Calculated properties

Within r²SCAN, orthorhombic Li2RuH6 (Immm, No. 71) is found to have an effective mass of electrons of 0.34 m0.

Within r²SCAN+U, trigonal PaV(PO4)2 (P-3m1, No. 164) is found to have an effective mass of electrons of 6.20 m0.

Within r²SCAN+rVV10, rhombohedral Ba2AuO2Br (R-3m, No. 166) is found to have an effective mass of electrons of 0.70 m0.

Within r²SCAN, trigonal YBiO2S (P3m1, No. 156) is found to have an effective mass of electrons of 0.64 m0.

orthorhombic Cs2NaAlBi2 (Ibam, No. 72) was studied in r²SCAN+rVV10, where its effective mass of electrons equals 0.13 m0.

Li2C2O4 (P21/c) was studied in r²SCAN, where its effective mass of electrons equals 3.60 m0.

trigonal SrPaMoO6 (P-31c, No. 163) was studied in r²SCAN, where its effective mass of electrons equals 2.10 m0.

Within r²SCAN+rVV10, rhombohedral GeSb2Se4 (R-3m, No. 166) is found to have an effective mass of electrons of 0.19 m0.

monoclinic InICl2 (C2/m, No. 12) was studied in r²SCAN+rVV10, where its effective mass of electrons equals 1.10 m0.

Within r²SCAN+rVV10, rhombohedral Na4UPu3Se8 (R-3m, No. 166) is found to have an effective mass of electrons of 5.30 m0.

Within r²SCAN, rhombohedral BiZnIn2O6 (R3, No. 146) is found to have an effective mass of electrons of 1.40 m0.

triclinic PS5Cl (P1, No. 1) was studied in r²SCAN+rVV10, where its effective mass of electrons equals 1.30 m0.

Within r²SCAN+rVV10, monoclinic K2Ti2Se5 (C2/c, No. 15) is found to have an effective mass of electrons of 1.60 m0.

monoclinic BaTiS4 (C2/c, No. 15) was studied in r²SCAN+rVV10, where its effective mass of electrons equals 3.30 m0.

Within r²SCAN+rVV10, monoclinic Rb3AcU2Te6 (C2/m, No. 12) is found to have an effective mass of electrons of 0.46 m0.

monoclinic La4PN2Te2 (C2/m, No. 12) was studied in r²SCAN+rVV10, where its effective mass of electrons equals 5.90 m0.